[LAK ΔSCF on r2SCAN geometries] a-InGaZnO (In:Ga:Zn = 1:3:6), Ga atom (with a share of the trapped electrons; neighbours O at 1.82, 1.85 and 1.91 Å; nearest metal Zn at 2.59 Å; 1.65 Å from the defect) at an O vacancy (charge 0; the missing O was bonded to 2 Ga and 2 Zn; nearest metals Ga at 1.4 Å, Ga at 1.6 Å, Zn at 2.1 Å, Zn at 2.5 Å and Zn at 3.3 Å) (remark: not checked against measurements; a learned potential made the glass): Ga 2p core-level binding energy shift relative to the Ga average in the defect-free film = -0.55 eV
[r2SCAN ΔSCF] amorphous InGaZnO4, Ga atom (with a share of the trapped electrons; neighbours O at 1.94, 1.95 and 1.97 Å; nearest metal Zn at 2.44 Å; 1.47 Å from the defect) at an O vacancy holding one H (charge -1; as H on metal; the missing O was bonded to 3 In and 1 Ga; nearest metals Ga at 1.5 Å, Zn at 1.9 Å, Ga at 2.2 Å, Zn at 3.2 Å and Ga at 3.3 Å) (remark: not checked against measurements; a learned potential made the glass; metals trap two of the electrons, and in HSE06 such forms are almost never as stable as charge +1; without the cell's charged background, about 0.2 eV higher per unit of positive charge): Ga 2p core-level binding energy shift relative to the Ga average in the defect-free film = -0.23 eV
[PBEsol ΔSCF on HSE06 geometries] amorphous Al2O3 on β-Ga2O3(-201), Ga atom (bonded to 1 H at 1.75 Å and 3 O at 1.79 to 1.83 Å; bonded to the added H; 0.5 Å into the β-Ga2O3 from the interface) at an O vacancy with added H (charge +1; 1.0 Å into the β-Ga2O3 from the interface) in a stack (remark: atoms' shifts narrowly missed their lab check; one small model of the interface; the glass has partly ordered): ΔE_B(Ga 2p) relative to the same atom in the defect-free system = 0.71 eV, initial-state part of the defect-induced Ga 2p BE shift (same atom, with vs. without the defect) = 1.02 eV, contribution of final-state screening to the gallium 2p XPS shift compared with the same atom without the defect = -0.31 eV
[PBEsol ΔSCF on r2SCAN geometries] beta-Ga2O3 (C2/m), Rh_Ga, charge 0, on the Ga site with 6 O at 1.94 to 2.07 Å, atom: Ga with 4 O at 1.83 to 1.87 Å, 3.4 Å from the defect (remark: such values missed their lab check, which had only other elements): Ga 2p XPS chemical shift vs. the equivalent site in the defect-free crystal = -0.11 eV, Ga 2p core-level shift with respect to the site-averaged pristine bulk value = -0.04 eV
[LAK ΔSCF on r2SCAN geometries] a-InGaZnO (In:Ga:Zn = 2:1:1), Ga atom (neighbours O at 1.82, 1.83, 1.86 and 1.92 Å; nearest metal Zn at 3.03 Å; 2.09 Å from the defect) at an O vacancy (charge +2; the missing O was bonded to 1 In, 2 Ga and 1 Zn; nearest metals Ga at 2.1 Å, Ga at 2.2 Å, In at 2.7 Å, Ga at 3.0 Å and Zn at 3.1 Å) (remark: not checked against measurements; a learned potential made the glass; includes a lasting rearrangement of the glass; without the cell's charged background, about 0.2 eV higher per unit of positive charge): Ga 2p core-level binding energy shift relative to the Ga average in the defect-free film = 0.14 eV
[LAK ΔSCF on r2SCAN geometries] amorphous In-Ga-Zn oxide (In:Ga:Zn = 4:1:1), metal with a share of the trapped electrons at an O vacancy holding one H (charge -1; with two electrons trapped on metals) (remark: not checked against measurements; a learned potential made the glass; without the cell's charged background, about 0.2 eV higher per unit of positive charge; some sites may ionize in a larger cell; some sites aren't minima in HSE06; some sites include a lasting rearrangement of the glass; most sites are probably less stable than at charge +1): mean shift in Ga 2p core-electron binding energy (ΔCEBE) across 4 sites where the atom is gallium, measured from that element's average in the defect-free film = -0.38 eV, Ga 2p BE shift vs. the defect-free film's Ga mean (lowest of 4 Ga sites) = -0.69 eV, Ga 2p chemical shift with respect to the average Ga 2p binding energy in the defect-free film, highest of 4 sites where that atom is gallium = -0.08 eV
[HSE06 ΔSCF on r2SCAN geometries] amorphous ternary oxide containing indium and gallium in a mole ratio of 1 to 1, Ga atom (with a share of the trapped electrons; neighbours O at 1.89, 1.90 and 1.92 Å; nearest metal Ga at 2.50 Å; 1.72 Å from the defect) at an O vacancy (charge 0; the missing O was bonded to 3 Ga; nearest metals Ga at 1.5 Å, Ga at 1.7 Å, Ga at 2.5 Å, In at 3.0 Å and Ga at 3.3 Å) (remark: not checked against measurements; a learned potential made the glass): Ga 2p core-level binding energy shift relative to the Ga average in the defect-free film = -0.47 eV
[r2SCAN ΔSCF] a-InGaZnO (In:Ga:Zn = 4:2:3), metal with a share of the trapped electrons at interstitial H (charge -1; with two electrons trapped on metals) (remark: not checked against measurements; a learned potential made the glass; without the cell's charged background, about 0.2 eV higher per unit of positive charge; some sites include a lasting rearrangement of the glass; most sites are probably less stable than at charge +1): mean shift in Ga 2p core-electron binding energy (ΔCEBE) across 4 sites where the atom is gallium, measured from that element's average in the defect-free film = -0.35 eV, Ga 2p BE shift vs. the defect-free film's Ga mean (lowest of 4 Ga sites) = -0.55 eV, Ga 2p chemical shift with respect to the average Ga 2p binding energy in the defect-free film, highest of 4 sites where that atom is gallium = -0.15 eV
[r2SCAN ΔSCF] amorphous In-Ga-Zn oxide (In:Ga:Zn = 3:1:2), Ga atom (neighbours O at 1.89, 1.90, 1.91 and 1.96 Å; H at 1.68 Å; nearest metal Zn at 3.04 Å; 1.68 Å from the defect) at interstitial H (charge -1; as H on metal; nearest metals Ga at 1.7 Å, In at 1.9 Å, Zn at 2.2 Å, Ga at 3.0 Å and In at 3.4 Å) (remark: not checked against measurements; a learned potential made the glass; the structure isn't a minimum in HSE06; usually not the lowest form at this charge; without the cell's charged background, about 0.2 eV higher per unit of positive charge): Ga 2p core-level binding energy shift relative to the Ga average in the defect-free film = -0.01 eV